[DFT (PBEsol)] ScIn2N3 (P3m1), -1% biaxial strain in the (0001) plane: volume = 15 Å³/atom